Computed values

When Li₁₅Cu₈Sn₆ (Fm3̄m) is calculated with r²SCAN, the share of sunlight that a flat surface absorbs is 36 %, the plasmonic quality −ε1/ε2 at 633 nm is 0.65, the reflectance at 633 nm is 60 %, the transmittance of daylight through a film 10 nm thick is 43 %, the contrast of the reflectance between polarisations at 633 nm is 0 points and the ratio of the second-greatest to the greatest of the three principal plasma energies is 1.